Simulation summary

## H⁺ release from aqueous [Zn(CH₂N₅)(H₂O)₅]⁺ with elimination of H₂O to form dissolved [Zn(CH₂N₅)(OH)(H₂O)₃], ligand, in any protonation state: 5-aminotetrazolate
r2SCAN-D4/SMD//B3LYP-D4 with 12 explicit outer waters results
remark: the same calculation in ωB97M-V/SMD missed its lab check; the method's mean absolute error on like measurements is 2.6 log units
pK_a at 25 °C: 4.3

## β-Ga2O3 (space group C2/m), P on O's site, on the O site with 3 Ga neighbours at a mean 1.87 Å, net spin 1 μB at charge +2 and 0 μB at charge +1, in a metastable form at charge +2
hybrid DFT (HSE06) results
remark: one charge is never the lowest (negative U); such barriers missed their lab check, and real ones can be far lower
classical thermal barrier for electron capture from the 1D configuration-coordinate model, starting charge state +2: 0.73 eV
Marcus barrier for electron capture in charge state +2: 0.99 eV

## reaction Mo(C6H6)2* → Mo(cyclo[CCHCHCHCHCH])(C6H6)* + H* on Mo/N-terminated β-Mo2N(001)
harmonic transition-state theory on r2SCAN+rVV10//rev-vdW-DF2 results
remark: the same calculation in rev-vdW-DF2 missed its lab check on barriers; an adsorbate's ring lies on the surface, and has nearly left its metal
log₁₀(k_−1/s⁻¹), reverse step, per site with θ = 1 for each reacting adsorbate, T = 300 °C: -18.3

## bare α-Al2O3(0001), reaction Ta(NMe2)5 → Ta(NMe2)4* + NMe2* (dissociative adsorption), 1.37 nm² cell
r2SCAN+rVV10 results
ΔZPE‡ relative to the adsorbed pre-reaction complex: -0.06 eV
change in zero-point energy from the separated reactants to the transition state: -0.07 eV
ZPE correction to E_ads (before reaction): -0.02 eV
ΔZPE of reaction from the separated reactants to the product: -0.02 eV

## F-covered Ni₂Al₃(101̄1) surface with Al termination (atomic F adlayer), surface cell area 1.21 nm²
RPBE//rev-vdW-DF2 results
remark: not checked against measurements; the surface itself rearranges; at best metastable in rev-vdW-DF2; may be far too high, as forms that rebuild the surface were set aside
ΔEf per adsorbate at 16.5 nm^-2 vs. F₂(g), mean: -4.09 eV

## [VO(C₂H₃O₂)(H₂O)₄]+ in water, distorted octahedral, doublet, ligand bound by 1 carboxyl O; ligand, in any protonation state: acetate
B3LYP-D4/C-PCM with no outer waters results
V–O(carboxyl) bond length: 1.963 Å
bond length R(V–O_oxo): 1.582 Å
shortest vanadium–water bond length: 2.028 Å
V–H2O bond length (max): 2.304 Å

## gas-phase oxidative addition of Cl₂ to the N,N'-dimethylacetamidinate complex Rh(Me-amd)(CO)₂, forming Rh(Me-amd)Cl₂(CO)₂, Me-amd: N,N'-dimethylacetamidinate
ωB97X-D3(BJ) results
remark: a species has a lower, rearranged form; the path may end in a higher isomer of the product
Cl–Cl distance of the broken bond in the product: 4.67 Å
residual Mayer bond order of the cleaved Cl-Cl bond in the product: 0.08
equilibrium Rh-Cl distance of the shorter new bond in the product: 2.32 Å
Rh-Cl Mayer bond order of the shorter new bond in the product: 1.06
product Rh-Cl bond length, longer new bond: 2.34 Å
longer new Rh-Cl bond in the product, Mayer bond order: 0.96

## SiO₂/Si₃N₄ interface, Si atom (bonded to 2 O at 1.62 to 1.63 Å, 1 N at 1.73 Å and 1 Si at 2.38 Å; 1.4 Å from the defect's centre; 0.5 Å into the amorphous SiO2 from the interface) at an O vacancy (charge 0; 0.4 Å into the amorphous SiO2 from the interface) in a stack
hybrid DFT (HSE06) results
remark: one small model of the interface
ground-state intrinsic atomic orbital (IAO) charge on the silicon atom: 1.23 e

## tetragonal rutile stannic oxide, Sn-site Al adjacent to Sn-site Ga, lowest-energy configuration for each charge state
hybrid DFT (HSE06) results
remark: the pair may not be bound; not checked against measurements
charge-state -2 relaxation volume, Fermi level pinned to the valence band edge: -10.6 Å3
relaxation volume at charge -2, Fermi level at the bottom of the conduction band: -28.2 Å3
strain derivative of the defect formation energy, dE_f/dε, for biaxial tension in the (001) plane, q = -2, EF at the VBM: 103 meV/%
formation energy change per unit tensile strain under [100] uniaxial stress, q = -2, EF at the valence band maximum: 21 meV/%

## amorphous GaZnO_x (Ga/Zn = 1/5), Ga atom (neighbours O at 1.82, 1.83 and 1.85 Å; nearest metal Zn at 2.68 Å; 2.71 Å from the defect) at an O vacancy holding one H (charge 0; as H on metal; the missing O was bonded to 1 Ga and 2 Zn; nearest metals Zn at 1.8 Å, Zn at 2.1 Å, Zn at 2.7 Å, Ga at 2.7 Å and Zn at 2.8 Å)
HSE06 on r2SCAN geometries results
remark: not checked against measurements; a learned potential made the glass; this method's Ga and In couplings were 30 to 70% too small in two measured radicals; the isotropic part lacks core polarization; this form is never the stable one in HSE06
⁶⁹Ga Fermi-contact hyperfine constant: 878 MHz
smallest-magnitude principal component of the ⁶⁹Ga HFC tensor: 823 MHz
intermediate-magnitude ⁶⁹Ga A-tensor principal component: 832 MHz
largest-magnitude principal value of the ⁶⁹Ga hyperfine tensor: 979 MHz

## monoclinic zirconium oxide (space group No. 14), Zr-site Ge adjacent to Zr-site Sc, charge -1, atom: Sc with 7 O at 2.03 to 2.67 Å, part of the defect
r2SCAN ΔSCF results
remark: such values missed their lab check, which had only other elements
Sc 2p core-level binding energy shift relative to substitutional Sc on the Zr site in charge state -1: 0.00 eV
initial-state component of the Sc 2p XPS chemical shift, referenced to scandium substituting for zirconium in the -1 charge state: 0.02 eV
final-state component of the Sc 2p CLS (vs. Sc_Zr with q = -1): -0.02 eV

## 4H-carborundum, Si-site Ti adjacent to N in an interstitial position, 4H polytype, charge 0, spin 1/2, on the quasi-cubic site of Si, about Cs symmetry, nucleus: Si with 1 N at 1.67 Å and 3 C at 1.85 to 1.86 Å, 1.67 Å from the atom with the most spin
r2SCAN on HSE06 geometries results
remark: the isotropic part lacks core polarization
²⁹Si Fermi contact term: 20.6 MHz
axial component b of the ²⁹Si hyperfine tensor (A∥ = a + 2b): 0.30 MHz

## amorphous Si₅₂N₅₆H₁₆ (a model of Si-rich SiN:H at 13 at.% H concentration), one HF molecule
PBE0-D3(BJ) on r2SCAN+rVV10 geometries results
remark: not checked against measurements; the glass is a bond-switching model; for the intact gas, which may also react with the glass
ΔE_sol (free gas → lowest-energy site, negative if exothermic, median over 5 cells): -0.54 eV

## rutile titania (space group No. 136), Ti-site Al adjacent to H in an interstitial position, charge -1, spin 1/2, about C1 symmetry, nucleus: Ti with 6 O at 1.87 to 2.05 Å, 2.89 Å from the atom with the most spin
DD-PBE0 on HSE06 geometries results
remark: hardly checked against measurements for such a metal; much of the isotropic part may be the PAW potential's error; the orbital term is left out, and may be large
A_iso(⁴⁷Ti): 2.58 MHz

## baddeleyite-type hafnium dioxide, Hf-site In adjacent to Hf-site La, charge -1, spin 1/2, about C1 symmetry, nucleus: Hf with 7 O at 2.05 to 2.21 Å, 2.18 Å from the atom with the most spin
PBEsol on HSE06 geometries results
remark: this charge is never the stable one; the isotropic part lacks core polarization
Hf-177 isotropic HFCC: -7.92 MHz
¹⁷⁷Hf anisotropic hyperfine parameter b (A∥ = a + 2b): -0.36 MHz

## nickel monosilicide (space group No. 62), I in an interstitial position, I replaces Si, displaced Si sits on a Ni site, displaced Ni goes off-lattice (lowest-energy site), 5 Ni/3 Si neighbours
DFT (r2SCAN) results
remark: rough, from a coarse k-mesh
defect relaxation volume: 32.2 Å3

## hydrogen at an interstitial site near the junction of orthorhombic-phase HfO₂(100) and amorphous SiO₂, host a-SiO₂, depth from interface 1: 0.7 Å, bonded neighbors: 1 O at q = +1, 1 Si at q = -1
hybrid DFT (HSE06) results
remark: one site in one model; one charge is only metastable; this method missed its lab check; includes rebonding
configuration coordinate displacement ΔQ for the +1/0 transition: 7.7 amu^½ Å

## AlN(10-10), with one NH2 on each top Al and one H on each top N, band of the Al-N stretch of NH2 bonded to Al (mixed with the motion of the slab's own bonds; rock of NH2 bonded to Al; 5 modes per cell) at the reacting site after the step N-H* + HfCl4 → N-HfCl3* + HCl, 0.9 nm² cell
DFT (PBEsol) results
remark: not checked against measurements; the product may have lower forms
surface-normal component of the infrared intensity per cell: 46 km/mol

## amorphous GeSe2, one H2O molecule, at one cell's bottleneck, centred 2.47 Å from the nearest atom of the undisturbed glass, closest contact H to Se 2.38 Å
PBE0-D3(BJ) on r2SCAN+rVV10 geometries results
remark: not checked against measurements; a learned potential made the glass; bonds of the glass change; a lower path may be missing; the top is approximate, as no saddle converged
overall permeation barrier along the optimal minimum-energy path (MEP) through the glass, referenced to the isolated gas species: -0.02 eV
migration barrier from the lowest-energy site to the highest saddle point on the most favorable path through the glass: 0.43 eV

## tetragonal SnO₂ (P42/mnm) with 4.17% of the Sn atoms replaced by V (1.1×10²¹ cm⁻³), periodic charge-neutral doping, pristine r2SCAN lattice constants, SOC not included
TASK on r2SCAN geometries results
remark: not checked against measurements
relative conduction band velocity at EF assuming one electron per dopant (doped over undoped, with the dopant-array band-folding correction): 0.83
spectral weight retained by the unfolded CB at the energy that one electron per dopant would fill it to: 86 %
V character of the conduction band at the Fermi level corresponding to one electron per dopant: 5.1 %
projected weight of the undoped conduction band on the atom to be replaced, at the level one electron per dopant would reach: 2.3 %

## In-Ga-Zn oxide (amorphous, 2:1:2 metal atomic ratio), In atom (bonded to 4 O; 3.58 Å from the defect) at an O vacancy with one H 2.2 Å away (charge -1; as H on metal; the missing O was bonded to 2 In and 1 Zn; the metals nearest to the vacant site are Zn at 1.7 Å, In at 2.0 Å, In at 2.4 Å, Zn at 2.9 Å and Ga at 3.5 Å)
DFT (r2SCAN) results
remark: such values missed their lab check, which had only other elements; a learned potential made the glass; metals trap two of the electrons, and in HSE06 such forms are almost never as stable as charge +1
¹¹⁵In NQCC (C_Q): 320 MHz
asymmetry parameter of the nuclear quadrupole interaction: 0.48

## InP(110) surface carrying 5.4 adsorbed iodine atoms per nm², with no adsorbates beforehand, removal of one surface atom as InI3(g), 1.47 nm² surface cell
r2SCAN+rVV10 results
remark: not checked against measurements; a rebuilt layer, which a real surface needn't reach; an upper bound
removal energy at the easiest site found, with any ligands taken from the surface: 3.46 eV

## one He atom on free-standing monolayer H-phase MoSe₂ with a single Se → O substitution in the upper Se layer, at the physisorption minimum on the top side
r2SCAN+rVV10 results
theoretical Eg at Γ (81-atom periodic sheet): 1.54 eV

## decomposition of surface-bound Al(CH₂CHCH₂)I to surface-bound AlI and CH₂CHCH₂ on aluminum-terminated NiAl(100)
rev-vdW-DF2 results
remark: this method missed its lab check; the saddle has no imaginary mode on a rigid slab; the barrier may be too low, as DFT didn't follow the whole path
intrinsic activation energy of the surface step, from the adsorbed reactant: 0.17 eV

## diamond cubic Si (space group Fd-3m), Bi on Si's site next to interstitial F, net spin 0 μB at charge +2 and 1 μB at charge +1
HISS results
remark: one charge is never the lowest (negative U); the pair isn't bound at some charges; this method missed its lab check
E(2+/+) - E_VBM: 1.04 eV
E_CBM - E(2+/+): 0.38 eV

## diamond (carbon), Be–vacancy pair, total spin moment of 1 μB in the -1 charge state and 2 μB in the -2 charge state
DFT (r2SCAN) results
remark: such values missed their lab check
emission FWHM at 0 K for electron capture in charge state -1: 0.18 eV

## short-circuited RuO₂(100)/Hf₀.₅Zr₀.₅O₂(001)/RuO₂(100) capacitor with a polar Pca2_1 film and O-terminated electrodes, 8 cation planes thick, ordered alloy, rutile RuO2 strained to fit the film, abrupt single-domain model, polarization counted from cubic fluorite, with 1 O removed for each outermost cation at its top interface, polarized toward the top interface, at the interface that the polarization points toward
r2SCAN+rVV10 results
remark: not checked against measurements; an electrode reconstructed; the film reconstructed here
surface density of contacts between the film's Zr and the electrode's Ru: 12.6 per nm²
min. contact length (film Zr to electrode Ru): 2.76 Å
mean interfacial bond length between film Zr and electrode Ru: 3.33 Å
surface density of contacts between the film's Hf and the electrode's Ru: 8.8 per nm²
min. contact length (film Hf to electrode Ru): 3.01 Å
mean interfacial bond length between film Hf and electrode Ru: 3.24 Å

## reaction Ru(cymene)(chd)* + O* → Ru(chd)* + cyclo[C(CH(CH3)2)CHCHC(CH3)(O)CHCH]* on Ru(10-15) precovered with 5.9 O per nm², 1.69 nm² cell, chd: 1,3-cyclohexadiene, cymene: p-cymene
r2SCAN+rVV10//rev-vdW-DF2 results
remark: the same calculation in rev-vdW-DF2 missed its lab check on clean surfaces' barriers; the layer rearranges into a higher form than its reference, and a lower one may exist; an adsorbate's ring lies on the surface, and has nearly left its metal; an adsorbed state may be short-lived; it may split as it lands; the search may have missed a lower arrangement of the layer; an earlier saddle may be higher
reaction barrier referenced to the separately adsorbed reactants: 2.23 eV

## the reaction N2O* → NO* + N* on Mo(110) precovered with 2.9 (CH3)3CN per nm², 1.75 nm² cell
r2SCAN+rVV10//rev-vdW-DF2 results
remark: the same calculation in rev-vdW-DF2 missed its lab check on clean surfaces' barriers; the clean surface's cell may differ in width; the clean surface's value is doubtful
change in apparent activation energy relative to the clean surface, both measured from the gas phase: 0.03 eV

## amorphous InGaZnO₄ with a low mass density of 5.53 g cm⁻³, O atom (of a hydroxyl; neighbours Ga at 2.01 Å (which has 5 O), Zn at 2.02 Å (5 O), Ga at 2.21 Å (5 O); H at 0.976 Å; 0.98 Å from the defect) at two interstitial H from a split H2 (charge 0; as one H on metal and a hydroxyl; the metals nearest to either H are Zn at 1.6 Å, Ga at 2.4 Å, Zn at 2.5 Å, Ga at 2.6 Å and Zn at 2.7 Å)
r2SCAN ΔSCF results
remark: a learned potential made the glass
XPS chemical shift ΔEb of the O 1s level relative to its mean in the defect-free film: 1.40 eV

## amorphous InGaO_x (In/Ga = 1/1), In atom (bonded to 5 O; 3.66 Å from the defect) at interstitial H (charge -1; as a hydroxyl; nearest metals Ga at 2.3 Å, In at 2.6 Å, In at 2.7 Å, Ga at 2.7 Å and Ga at 2.7 Å)
LAK on r2SCAN geometries results
remark: such values missed their lab check, which had only other elements; a learned potential made the glass; metals trap two of the electrons, and in HSE06 such forms are almost never as stable as charge +1; includes a lasting rearrangement of the glass; the sign means little, as η is near 1
¹¹⁵In NQCC (C_Q): -217 MHz

## In-Ga-Zn oxide (amorphous, 1:3:6 metal atomic ratio), Ga atom (bonded to 5 O at 1.83 to 2.20 Å), defect-free, melt-quenched sample 5
r2SCAN with semicore states results
remark: such values missed their lab check; a learned potential made the glass
⁷¹Ga NMR quadrupolar coupling parameter C_Q: 29.7 MHz